{"formula": "Ca2SbAt", "sg": "R-3m, no. 166", "case": "V_{At}⁰ center, 28-site supercell", "xc": "r²SCAN", "mean radial shift ⟨Δr⟩ of the defect's first neighbours (negative if inward) [Å]": -0.013, "maximum host-atom displacement [Å]": 0.018}
{"formula": "Sc4C3", "sg": "I-43d", "case": "Ta substituting for Sc, 1 in 16", "xc": "GGA-PBEsol", "calculated energy separation between the highest filled and lowest empty states [eV]": 0.000, "calculated widest DOS gap near the Fermi level EF [eV]": 0.227}